DFT results

Compound; Symmetry; Theory; Hole mass (harmonic mean over directions) [m_e]
monoclinic MgNaHCl2; P2/m; GGA-PBEsol; 1.748